[r2SCAN + harmonic transition-state theory] near-interface V_O for SiO2 on the polar c-plane faces of 4H-SiC, 3.5 Å into the amorphous SiO2 from interface 1, the Si face, (0001), of 4H-SiC against SiO2, total charge 0, reaction: Si-Si + HF → Si-F + H-Si (remark: one path at one site in one model; only one step of a longer route, starting from an intermediate; only H's modes are counted; no tunnelling; not checked against measurements): hydrogen/deuterium rate ratio of the forward reaction at 125 °C = 3.1, hydrogen/deuterium rate ratio of the forward reaction at 400 °C = 2.0, H/D KIE for the reverse step at 125 °C = 2.9, H/D KIE for the reverse step at 400 °C = 2.0
[r2SCAN + harmonic transition-state theory] a Si dangling bond (backed by three Si) near the interface of HfO2 on Si(001), 0.6 Å into the Si from interface 1, the upper (001) face of Si against HfO2, total charge 0, reaction: Si-F + H2O → Si-OH + HF (remark: one path at one site in one model; the bonds that change differ from those named; an end point may not be fully relaxed; only H's modes are counted, with one too many at the saddle; no tunnelling; not checked against measurements): hydrogen/deuterium rate ratio of the forward reaction at 125 °C = 1.0, hydrogen/deuterium rate ratio of the forward reaction at 400 °C = 1.0